Relaxed structures from a DFT study of a C vacancy near the interface of SiO2 on the polar faces of 4H-SiC (model 3)

They can include metastable forms and reference structures, such as a clean host or a free molecule. Learned potentials proposed many of the starting structures, and made any amorphous part.

A periodic cell (C181H16O124Si238), relaxed in HSE06:
559
Lattice="10.6704 11.089 0 -11.524 11.089 0 -0.2774 0.1456 26.3739" pbc="T T T"
C 3.302 7.454 0.547
C 4.138 4.473 0.586
C 3.694 15.558 0.638
C 2.862 18.551 0.606
C 1.966 2.168 0.749
C -0.963 3.003 0.736
C 1.162 5.205 0.741
C 6.335 6.69 0.745
C -5.57 9.624 0.705
C 5.517 9.637 0.674
C -3.477 11.858 0.696
C 7.614 11.869 0.673
C -6.481 12.594 0.706
C 4.606 12.604 0.72
C -4.373 14.834 0.677
C 6.709 14.84 0.695
C -1.797 5.956 0.803
C -4.771 6.694 0.797
C 0.346 8.157 0.803
C 8.524 8.965 0.817
C -8.674 10.396 0.838
C 2.426 10.388 0.849
C -11.477 11.13 0.752
C -0.374 11.12 0.795
C 1.538 13.238 0.823
C -1.379 14.079 0.755
C 0.738 16.283 0.772
C -2.211 17.037 0.799
C -0.081 19.244 0.803
C -2.554 8.964 0.866
Si 2.883 5.715 1.24
Si -7.798 13.822 1.23
Si 0.734 3.485 1.339
Si -2.246 4.231 1.331
Si -6.074 7.923 1.327
Si 5.033 7.92 1.274
Si 2.062 8.619 1.334
Si -6.897 10.866 1.292
Si 4.196 10.873 1.29
Si -1.74 12.334 1.305
Si 9.352 12.343 1.28
Si -4.775 13.099 1.318
Si 6.315 13.103 1.322
Si 3.291 13.816 1.284
Si -2.662 15.314 1.33
Si -5.661 16.053 1.293
Si 5.425 16.054 1.329
Si 2.446 16.809 1.29
Si -3.478 18.277 1.347
Si -0.098 6.441 1.369
Si -3.052 7.191 1.385
Si -3.902 10.166 1.394
Si 7.185 10.171 1.363
Si 0.309 14.563 1.38
Si -0.519 17.526 1.381
Si 1.614 19.732 1.381
Si -1.284 20.521 1.412
Si -0.826 9.431 1.474
Si -9.889 11.62 1.625
Si 1.204 11.575 1.694
C 2.911 5.688 3.148
C 0.751 3.487 3.229
C -2.24 4.228 3.223
C -0.089 6.445 3.249
C -6.078 7.929 3.219
C 5.047 7.912 3.168
C 2.118 8.582 3.184
C 7.173 10.153 3.236
C -6.918 10.872 3.205
C 4.176 10.874 3.198
C -1.786 12.351 3.223
C 9.306 12.357 3.201
C -4.789 13.097 3.205
C 6.304 13.1 3.208
C -7.792 13.829 3.157
C 3.294 13.822 3.206
C -2.661 15.313 3.223
C -5.651 16.051 3.183
C 5.436 16.054 3.218
C 2.464 16.803 3.199
C -3.491 18.291 3.228
C -3.06 7.209 3.267
C -3.908 10.15 3.262
C 0.326 14.561 3.263
C -0.514 17.534 3.262
C 1.621 19.743 3.268
C -1.34 20.506 3.287
C -0.854 9.414 3.373
C -9.904 11.622 3.414
C 1.188 11.547 3.508
Si 2.469 3.976 3.815
Si 4.599 6.196 3.81
Si 1.64 6.887 3.824
Si 6.742 8.418 3.835
Si 3.791 9.136 3.814
Si 5.877 11.376 3.847
Si -3.083 13.591 3.846
Si 8.014 13.591 3.84
Si -6.083 14.332 3.814
Si 5.008 14.327 3.838
Si -3.94 16.554 3.833
Si 4.161 17.293 3.848
Si 0.314 1.784 3.905
Si -0.528 4.727 3.86
Si -3.513 5.469 3.854
Si -1.341 7.696 3.915
Si -4.362 8.424 3.868
Si -7.348 9.158 3.871
Si -2.194 10.645 3.906
Si 8.883 10.645 3.87
Si -5.214 11.376 3.856
Si -8.172 12.123 3.885
Si 2.91 12.1 3.925
Si -0.115 12.852 3.942
Si 2.033 15.074 3.853
Si -0.955 15.813 3.875
Si 1.19 18.022 3.881
Si -1.788 18.775 3.881
Si 0.347 20.966 3.948
Si 0.919 9.721 4.049
C 2.462 3.987 5.718
C -3.508 5.495 5.746
C 4.591 6.208 5.706
C 1.625 6.902 5.712
C 6.727 8.426 5.728
C 3.774 9.16 5.703
C -5.24 11.389 5.747
C 5.854 11.382 5.739
C -3.117 13.626 5.742
C 8.001 13.605 5.737
C -6.092 14.345 5.713
C 4.993 14.328 5.734
C -3.951 16.572 5.728
C 4.159 17.303 5.741
C 0.313 1.791 5.782
C -0.53 4.754 5.752
C -1.308 7.792 5.801
C -4.372 8.436 5.757
C -7.358 9.17 5.764
C -2.278 10.699 5.783
C 8.861 10.651 5.761
C -8.201 12.13 5.77
C 2.81 12.067 5.808
C -0.164 12.931 5.808
C 2.024 15.085 5.751
C -0.963 15.847 5.765
C 1.185 18.038 5.771
C -1.805 18.79 5.769
C 0.332 20.99 5.819
Si 2.027 8.669 6.172
Si 5.022 7.926 6.345
Si -5.66 16.071 6.337
Si 0.754 3.52 6.376
Si -2.234 4.249 6.357
Si 2.896 5.704 6.35
Si -0.081 6.486 6.381
Si -3.058 7.241 6.381
Si -6.082 7.935 6.38
Si 7.146 10.149 6.361
Si -3.964 10.16 6.385
Si -6.936 10.893 6.386
Si 4.145 10.876 6.376
Si -9.919 11.644 6.402
Si -1.857 12.416 6.399
Si 9.279 12.377 6.379
Si -4.819 13.118 6.351
Si 6.287 13.106 6.351
Si 3.273 13.83 6.385
Si -7.789 13.858 6.362
Si 0.314 14.628 6.402
Si -2.671 15.348 6.36
Si 5.437 16.072 6.356
Si 2.459 16.807 6.386
Si -0.526 17.565 6.393
Si -3.516 18.293 6.36
Si 1.613 19.758 6.414
Si -1.386 20.509 6.41
Si -0.932 9.613 6.48
Si 0.985 11.625 6.481
C -2.23 4.255 8.236
C 2.872 5.733 8.237
C 4.996 7.942 8.23
C 1.976 8.729 8.155
C 7.147 10.145 8.247
C -4.818 13.116 8.233
C 6.285 13.11 8.23
C -7.8 13.869 8.242
C -2.664 15.349 8.239
C -5.671 16.081 8.222
C 5.43 16.078 8.238
C -3.52 18.3 8.242
C 0.755 3.521 8.264
C -0.092 6.489 8.267
C -3.084 7.216 8.257
C -6.093 7.938 8.265
C -0.979 9.454 8.345
C -3.957 10.151 8.269
C -6.945 10.897 8.267
C 4.147 10.892 8.253
C -9.927 11.649 8.294
C 1.142 11.674 8.348
C -1.828 12.387 8.273
C 9.282 12.374 8.253
C 3.292 13.863 8.258
C 0.322 14.62 8.287
C 2.449 16.818 8.273
C -0.525 17.575 8.281
C 1.603 19.769 8.302
C -1.386 20.516 8.299
Si -3.946 3.756 8.83
Si 6.294 6.72 8.85
Si 3.272 7.47 8.843
Si -4.379 14.851 8.83
Si 2.032 2.29 8.911
Si -0.957 3.009 8.866
Si 4.143 4.501 8.872
Si 1.173 5.249 8.896
Si -1.799 5.989 8.874
Si -4.792 6.718 8.866
Si 0.314 8.22 8.912
Si -2.673 8.927 8.933
Si 8.434 8.922 8.911
Si -5.665 9.664 8.89
Si 5.432 9.663 8.867
Si -8.648 10.408 8.917
Si 2.43 10.416 8.882
Si 10.554 11.153 8.925
Si -3.533 11.882 8.87
Si 7.574 11.875 8.853
Si -6.533 12.633 8.87
Si 4.565 12.626 8.865
Si 1.6 13.393 8.936
Si -1.391 14.108 8.884
Si 3.719 15.581 8.889
Si 0.745 16.341 8.92
Si -2.234 17.079 8.878
Si 2.874 18.532 8.926
Si -0.105 19.294 8.946
Si -0.562 11.173 8.976
C -0.957 2.999 10.742
C -3.943 3.761 10.69
C -4.787 6.722 10.742
C 5.432 9.658 10.749
C -3.535 11.868 10.739
C 7.567 11.864 10.722
C 4.555 12.63 10.745
C -4.373 14.853 10.691
C -5.22 17.814 10.725
C -0.124 0.074 10.834
C 2.035 2.298 10.817
C 4.132 4.502 10.762
C 1.165 5.251 10.792
C -1.786 5.993 10.756
C 3.273 7.457 10.774
C 0.327 8.225 10.84
C -2.657 8.913 10.841
C -5.667 9.658 10.772
C -8.652 10.415 10.81
C 2.437 10.413 10.783
C -6.543 12.633 10.751
C 1.608 13.395 10.838
C -1.387 14.093 10.759
C 3.709 15.586 10.779
C 0.739 16.343 10.816
C -2.216 17.083 10.76
C 2.863 18.53 10.834
C -3.078 20.002 10.822
C -0.562 11.173 10.868
C -0.099 19.309 10.864
Si -2.224 4.255 11.296
Si -5.231 4.993 11.297
Si -4.816 13.121 11.277
Si 6.285 13.116 11.267
Si -2.656 15.349 11.305
Si -5.663 16.086 11.286
Si 0.729 3.527 11.396
Si 2.858 5.721 11.442
Si -0.094 6.492 11.444
Si -3.083 7.165 11.432
Si -6.083 7.925 11.388
Si 5.003 7.929 11.354
Si -3.956 10.148 11.39
Si 7.143 10.145 11.369
Si -6.936 10.902 11.39
Si 4.156 10.897 11.369
Si -9.928 11.659 11.43
Si 1.168 11.661 11.434
Si -1.877 12.399 11.44
Si 9.23 12.39 11.416
Si 0.3 14.619 11.416
Si -3.515 18.257 11.421
Si -9.057 8.707 11.492
Si 2.035 8.711 11.468
Si -0.96 9.448 11.512
Si -7.775 13.881 11.457
Si 3.326 13.878 11.467
Si 2.437 16.8 11.476
Si -0.524 17.58 11.463
Si -1.386 20.537 11.507
C -2.198 4.267 13.116
C -5.25 4.999 13.109
C -4.821 13.1 13.085
C 6.279 13.096 13.075
C -2.627 15.36 13.125
C -5.679 16.09 13.098
C 5.011 7.891 13.23
C 7.128 10.12 13.241
C 0.698 3.535 13.274
C -6.077 7.891 13.26
C -3.967 10.122 13.261
C -6.914 10.898 13.273
C 4.178 10.894 13.252
C -9.928 11.695 13.312
C 1.173 11.693 13.314
C 9.173 12.404 13.34
C 0.271 14.624 13.293
C -3.51 18.208 13.343
C 2.853 5.695 13.404
C -0.07 6.504 13.364
C -3.078 7.115 13.355
C -9.024 8.738 13.426
C 2.071 8.737 13.404
C -1.929 12.409 13.361
C -7.739 13.887 13.435
C 3.363 13.884 13.443
C 2.429 16.778 13.435
C -0.499 17.593 13.382
C -0.95 9.472 13.471
C -1.381 20.564 13.466
Si 5.885 11.432 13.749
Si 0.228 1.813 13.826
Si -2.825 2.667 13.838
Si 4.619 6.152 13.836
Si -4.364 8.361 13.835
Si 6.724 8.362 13.812
Si -5.207 11.438 13.771
Si -0.197 12.899 13.836
Si -0.594 4.778 13.871
Si -3.569 5.274 13.864
Si 3.844 9.172 13.936
Si -8.174 12.129 13.908
Si 2.927 12.125 13.906
Si -3.257 13.763 13.852
Si -5.888 14.408 13.87
Si 5.215 14.401 13.872
Si -1.022 15.866 13.885
Si -4.002 16.37 13.859
Si 4.2 17.237 13.858
Si 2.378 3.932 14.016
Si 1.642 7.013 14.012
Si -1.39 7.695 14.002
Si -7.248 9.174 13.957
Si -2.328 10.673 13.993
Si 8.764 10.674 13.98
Si 1.955 15.015 14.035
Si 1.215 18.101 14.035
Si -1.825 18.788 14.001
Si -10.301 10.011 14.057
Si 0.801 10.007 14.055
C -3.941 3.739 15.083
C -4.379 14.842 15.085
O 0.081 1.892 15.437
O 4.838 5.943 15.447
O 6.69 8.255 15.436
O -5.067 11.664 15.385
O 6.007 11.65 15.364
O -0.337 12.964 15.448
O -0.9 4.852 15.503
O -6.24 5.936 15.466
H -1.403 7.66 15.484
O -4.394 8.255 15.458
O -8.113 11.945 15.53
O 2.993 11.942 15.527
O -1.326 15.932 15.515
H -1.853 18.759 15.482
O 2.041 3.656 15.648
O 1.771 7.212 15.648
O 4.219 9.145 15.566
O -6.868 9.152 15.586
O -2.642 10.676 15.626
O 8.441 10.687 15.612
O -10.099 10.267 15.701
O 1.016 10.256 15.7
O 1.619 14.733 15.665
O 1.341 18.303 15.672
H -3.936 3.73 16.167
H -4.378 14.839 16.169
Si -3.986 11.104 16.446
Si 7.092 11.104 16.427
Si 1.008 2.671 16.497
Si -5.548 8.746 16.479
Si 5.539 8.743 16.461
Si 0.585 13.746 16.51
Si -9.141 11.276 16.583
Si 1.971 11.268 16.581
Si 4.701 6.045 17.044
Si -0.588 4.906 17.087
Si -1.011 15.981 17.097
Si 4.286 17.134 17.062
Si 1.862 6.775 17.203
O 6.287 9.947 17.247
Si 1.438 17.853 17.224
O -4.802 9.952 17.263
O 1.278 12.546 17.323
O -9.828 12.561 17.316
O 7.459 12.288 17.442
O 0.005 3.456 17.492
O 0.581 5.902 17.475
O 3.168 5.882 17.463
O -5.886 7.533 17.489
O 5.207 7.53 17.473
O -3.597 12.275 17.468
O -0.422 14.528 17.501
O 0.163 16.97 17.49
O 2.75 16.967 17.473
O -8.403 10.544 17.805
O 2.725 10.548 17.802
O -6.029 15.945 17.772
O 5.083 15.953 17.799
O -1.765 5.504 18.031
O -2.192 16.587 18.028
O 1.834 7.866 18.396
O 1.409 18.934 18.427
Si 7.174 12.743 18.942
Si -3.909 12.753 18.956
O -4.485 14.26 18.976
O 6.624 14.26 18.999
Si -5.794 15.186 19.177
Si 5.32 15.193 19.203
Si -1.462 6.29 19.445
O -0.568 7.658 19.422
Si -8.518 10.533 19.418
Si 2.602 10.539 19.415
O -0.997 18.727 19.442
Si -1.885 17.355 19.451
O -7.046 14.258 19.613
O 4.063 14.274 19.643
Si 0.932 8.226 19.705
O -4.98 11.772 19.685
O 6.096 11.771 19.673
O 8.574 12.641 19.75
Si 0.5 19.299 19.731
O -9.93 9.82 19.845
O 1.182 9.835 19.831
O -2.522 12.697 19.791
O -7.261 9.623 19.907
O 3.853 9.619 19.9
O -2.91 6.723 19.991
O -3.331 17.771 20.014
O -8.456 12.028 20.051
O 2.664 12.032 20.057
O -5.07 5.222 20.333
O -5.525 16.303 20.307
O -0.695 5.203 20.384
O -1.102 16.25 20.357
O -5.221 7.874 20.491
O 5.897 7.863 20.506
Si -7.671 13.268 20.744
Si -4.307 6.575 20.772
Si 3.439 13.272 20.765
Si -4.739 17.631 20.778
Si -6.316 8.939 21.025
Si 4.796 8.933 21.02
O 1.386 7.623 21.149
O 0.954 18.704 21.18
Si -5.237 11.691 21.293
Si 5.864 11.688 21.285
Si 8.653 12.724 21.355
Si -2.464 12.77 21.398
O -5.51 10.161 21.737
O 5.599 10.157 21.732
O -6.493 12.632 21.657
O 4.617 12.631 21.673
O -8.598 14.139 21.731
O -1.608 3.121 21.771
Si -0.735 4.466 21.818
O 2.511 14.134 21.761
O -2.088 14.264 21.836
Si -1.156 15.574 21.82
O -7.27 8.132 22.038
O 3.832 8.131 22.026
O -1.399 11.739 22.028
O 9.7 11.679 21.988
O -3.917 12.323 21.982
O 7.195 12.314 21.957
O 2.817 5.696 22.07
O 2.389 16.78 22.106
O -3.966 6.424 22.35
Si 2.494 7.272 22.276
Si 2.067 18.357 22.305
O 0.713 4.162 22.435
O 0.283 15.23 22.436
O -4.412 17.435 22.356
Si 2.314 4.256 22.605
Si 1.882 15.336 22.631
O -1.501 5.444 22.824
O -1.87 16.644 22.775
O -2.303 9.636 23.318
O 8.81 9.574 23.273
Si -2.86 5.998 23.436
Si 9.522 11.019 23.443
Si -3.27 17.05 23.422
Si -1.572 11.07 23.48
O 2.052 7.584 23.839
O 1.636 18.665 23.874
O -11.206 11.036 24.118
O 2.733 4.182 24.183
O -0.105 11.071 24.152
O 2.269 15.262 24.218
O -2.363 7.268 24.284
O -2.897 18.321 24.326
Si -3.441 19.806 24.435
O -3.45 4.995 24.526
Si -2.97 8.723 24.473
O 6.477 8.666 24.518
O -2.482 11.915 24.501
O 8.595 11.855 24.454
O -3.732 15.94 24.472
O -4.574 8.593 24.589
O -6.223 15.2 24.604
O 4.115 6.384 24.731
O -7.077 9.054 24.709
O 3.985 9.102 24.678
O -5.107 11.061 24.696
O 5.936 11.145 24.686
O -4.399 13.476 24.685
O 6.818 13.551 24.672
O 4.815 15.105 24.655
O 3.675 17.439 24.791
Si 3.208 7.71 25.024
Si 3.941 4.806 25.09
Si -7.89 7.688 25.07
Si 3.481 15.859 25.138
Si -5.668 9.635 25.23
Si 5.394 9.695 25.192
Si -3.921 12.055 25.221
Si 7.178 12.085 25.193
Si -4.751 14.936 25.197
Si 6.318 14.958 25.219
Si -10.689 11.474 25.573
Si 0.408 11.48 25.617
O 1.373 1.956 25.724
O 8.579 9.386 25.809
O -9.34 10.544 25.805
O 1.756 10.55 25.818
O 0.952 13.041 25.796
O -2.483 9.38 25.859
H -1.211 3.174 26.013
H 0.817 5.342 26.018
H 6.088 6.831 26.025
H -6.746 12.717 25.982
H 4.323 12.75 25.996
H -1.61 14.246 26.033
H 0.408 16.409 26.049
H -2.062 6.129 26.088
H -5.019 6.839 26.077
H 0.019 8.335 26.083
H -2.454 17.199 26.084
H -0.359 19.399 26.08
